{"compound": "GaCrV3Se8", "space_group": "R3m", "system": "at 600 K", "method": "DFT (r2SCAN)", "median free path ℓ of the phonons that carry heat [nm]": 42, "median phonon group velocity (heat-carrying modes) [km/s]": 2.5, "median lifetime of the phonons responsible for heat conduction [ps]": 15}
{"compound": "α-MnMoO4-type chromium vanadate", "space_group": "C2/m, monoclinic", "system": "600 K", "method": "r2SCAN+U", "median free path ℓ of the phonons that carry heat [nm]": 32, "median phonon group velocity (heat-carrying modes) [km/s]": 3.7, "median lifetime of the phonons responsible for heat conduction [ps]": 7.0}
{"compound": "Ba₅Sb₂O₂", "space_group": "P4/mmm, tetragonal", "system": "300 K", "method": "r2SCAN+rVV10", "median free path ℓ of the phonons that carry heat [nm]": 5.4, "median phonon group velocity (heat-carrying modes) [km/s]": 1.8, "median lifetime of the phonons responsible for heat conduction [ps]": 4.1}
{"compound": "AgGe₂AsSe₆", "space_group": "C2/c, monoclinic", "system": "300 K", "method": "r2SCAN+rVV10", "median free path ℓ of the phonons that carry heat [nm]": 2.4, "median phonon group velocity (heat-carrying modes) [km/s]": 1.2, "median lifetime of the phonons responsible for heat conduction [ps]": 2.0}
{"compound": "Ca5As4P4", "space_group": "C2/m", "system": "at 300 K", "method": "DFT (r2SCAN)", "median free path ℓ of the phonons that carry heat [nm]": 25, "median phonon group velocity (heat-carrying modes) [km/s]": 2.8, "median lifetime of the phonons responsible for heat conduction [ps]": 8.4}
{"compound": "Ce₂AuP₂O", "space_group": "P1̄, triclinic", "system": "600 K", "method": "DFT (r2SCAN)", "median free path ℓ of the phonons that carry heat [nm]": 23, "median phonon group velocity (heat-carrying modes) [km/s]": 2.0, "median lifetime of the phonons responsible for heat conduction [ps]": 9.4}
{"compound": "zirconium dioxide", "space_group": "Pnma, orthorhombic", "system": "300 K", "method": "DFT (r2SCAN)", "median free path ℓ of the phonons that carry heat [nm]": 60, "median phonon group velocity (heat-carrying modes) [km/s]": 3.8, "median lifetime of the phonons responsible for heat conduction [ps]": 14}
{"compound": "K₃ScP₂", "space_group": "Ibam, orthorhombic", "system": "600 K", "method": "r2SCAN+rVV10", "median free path ℓ of the phonons that carry heat [nm]": 4.1, "median phonon group velocity (heat-carrying modes) [km/s]": 2.1, "median lifetime of the phonons responsible for heat conduction [ps]": 2.1}
{"compound": "SrAl2Se2S2", "space_group": "Cccm", "system": "at 600 K", "method": "r2SCAN+rVV10", "median free path ℓ of the phonons that carry heat [nm]": 11, "median phonon group velocity (heat-carrying modes) [km/s]": 2.3, "median lifetime of the phonons responsible for heat conduction [ps]": 4.7}
{"compound": "o'-P2O5", "space_group": "Pnma", "system": "at 300 K", "method": "r2SCAN+rVV10", "median free path ℓ of the phonons that carry heat [nm]": 18, "median phonon group velocity (heat-carrying modes) [km/s]": 3.4, "median lifetime of the phonons responsible for heat conduction [ps]": 5.9}
{"compound": "CaZn2N2", "space_group": "P-3m1", "system": "at 600 K", "method": "DFT (r2SCAN)", "median free path ℓ of the phonons that carry heat [nm]": 17, "median phonon group velocity (heat-carrying modes) [km/s]": 3.7, "median lifetime of the phonons responsible for heat conduction [ps]": 4.0}
{"compound": "ordered ZnSn₀.₅Ge₀.₅P₂", "space_group": "I4̄, tetragonal", "system": "300 K", "method": "DFT (r2SCAN)", "median free path ℓ of the phonons that carry heat [nm]": 430, "median phonon group velocity (heat-carrying modes) [km/s]": 2.9, "median lifetime of the phonons responsible for heat conduction [ps]": 130}
{"compound": "ordered W₀.₅Mo₀.₅Se₁.₅S₀.₅", "space_group": "P6̄m2, hexagonal", "system": "600 K", "method": "r2SCAN+rVV10", "median free path ℓ of the phonons that carry heat [nm]": 89, "median phonon group velocity (heat-carrying modes) [km/s]": 2.8, "median lifetime of the phonons responsible for heat conduction [ps]": 25}
{"compound": "KBiP₂S₆", "space_group": "P2₁, monoclinic", "system": "300 K", "method": "DFT (r2SCAN)", "median free path ℓ of the phonons that carry heat [nm]": 17, "median phonon group velocity (heat-carrying modes) [km/s]": 1.6, "median lifetime of the phonons responsible for heat conduction [ps]": 9.7}
{"compound": "Ce₃AgGeS₇", "space_group": "P6₃, hexagonal", "system": "600 K", "method": "DFT (r2SCAN)", "median free path ℓ of the phonons that carry heat [nm]": 11, "median phonon group velocity (heat-carrying modes) [km/s]": 2.3, "median lifetime of the phonons responsible for heat conduction [ps]": 5.9}
{"compound": "SrCrF4", "space_group": "I4/mcm", "system": "at 600 K", "method": "r2SCAN+U", "median free path ℓ of the phonons that carry heat [nm]": 14, "median phonon group velocity (heat-carrying modes) [km/s]": 2.6, "median lifetime of the phonons responsible for heat conduction [ps]": 5.1}